Computed values

[LAK] Hf3Cu4Ge2 [P-62m], neutral Hf vacancy, 27-atom cell: DOS near EF (about ±0.4 eV) = 0.355 states/eV per atom
[r2SCAN+rVV10] MoSeTe [Cm], 2D sheet, 1L: theoretical energy gap = 1.38 eV